DFT results

Task: estimate the ωB97M-V//r²SCAN+rVV10 result for bis(ethylcyclopentadienyl)ruthenium adsorbed on a full inhibitor layer of aniline (bound by aniline + OH* → C6H6N* + H2O; 4.6 per nm²) on m-HfO2(-111) with surface hydroxyls present as bridging OH (2.3 nm⁻²) and terminal OH (2.3 nm⁻²) (surface cell area 1.31 nm²) (remark: not checked against measurements).
Answer: energy change on adsorption of the intact molecule (negative if bound) -0.73 eV

Task: estimate the transition-state theory on optB88-vdW//r²SCAN+rVV10 result for H2 adsorbed on TiN(111), with a full layer of O in the places of the next N, and H on one O in three, carrying the product of O-H* + CoCp(CO)2 → O-Co(CO)2* + CpH (0.93 nm² cell, gas at 10 Pa) (remark: not checked against measurements; includes a rearrangement of the surface; the precursor's own reaction is doubtful).
Answer: log10 of the equilibrium fractional coverage of the molecular (non-dissociated) precursor state at 250 °C, ignoring its reactions -8.5